interstitial hydrogen impurity at the interface between Al(001) and Ge(001) (1.55×10¹⁴ cm⁻²) was studied in HSE06 (remark: an idealized interface; the same calculation in r2SCAN failed its lab check), where its E(impurity at interface) − E(impurity in bulk Ge) equals -1.31 eV, its E(impurity at interface) − E(impurity in bulk Al) equals -0.30 eV, its solute energy difference (aluminum interior minus germanium interior) equals -1.01 eV and its change in n-type Schottky barrier height (doped − undoped) equals -0.03 eV.
a-Al₀.₉In₀.₁O₁.₂₉N₀.₁₄/gallium nitride was studied in r²SCAN with hybrid band edges (remark: a learned potential made the glass; this method failed a lab check: barrier for electrons), where its conduction band offset Ec(Al₀.₉In₀.₁O₁.₂₉N₀.₁₄) − Ec(GaN) equals 1.484 eV.
NiMnSb(110) on a gold(110) substrate was studied in r²SCAN+rVV10, where its work of separation equals 2.48 J m⁻², its shortest nearest-neighbor distance across the interface equals 2.57 Å and its contact potential difference (CPD) equals -0.49 eV.
Within r²SCAN with HSE06 band edges, the tin–aluminum arsenide (110) interface (remark: this method failed a lab check: a barrier's change between two contacts on one III–V crystal; this method failed a lab check: a barrier's change between two nitrides or other such compounds on Si or Ge) is found to have an n-SBH of 0.80 eV and a p-SBH of 1.19 eV.